[PBEsol] Fe5Ni3B4 [Amm2]: formation energy from the elements = -0.33 eV/atom
[PET-OMat-S (machine-learned potential)] CaMgNi2In4 [Amm2]: formation energy from the elements = -0.25 eV/atom
[PET-MAD-S 1.6 (machine-learned potential)] Cu4Cd2SiGeSe4Te4 [P1]: formation energy from the elements = -0.33 eV/atom
[OFR2] PdAuCu2Sn2 [Imma] (remark: doubtful: it includes the strain energy of another functional's geometry): formation energy from the elements = -0.14 eV/atom
[PET-OMat-S (machine-learned potential)] Mo3WSi4Ge4 [Immm]: formation energy from the elements = -0.23 eV/atom
[r2SCAN+SOC] LaPb [I4_1/amd] (remark: doubtful: it includes the strain energy of another functional's geometry): formation energy from the elements = -0.77 eV/atom
[vdW-DF-cx] HfTiVSe6 [Cm] (remark: doubtful: it includes the strain energy of another functional's geometry): formation energy from the elements = -1.07 eV/atom
[HSE06] Rb4Cd4O2SeS3 [P1]: formation energy from the elements = -1.06 eV/atom
[MACE-MPA-0 (machine-learned potential)] Fe3Co4 [I4/mmm]: formation energy from the elements = -0.03 eV/atom
[r²SCAN] Zr8Sn2C4SbAs [Imm2]: formation energy from the elements = -0.97 eV/atom
[PBEsol] HgZn4Se2Te3 [R3m]: formation energy from the elements = -0.39 eV/atom
[vdW-DF2] Sc3CoIn2 [P4/mmm] (remark: doubtful: it includes the strain energy of another functional's geometry): formation energy from the elements = -0.32 eV/atom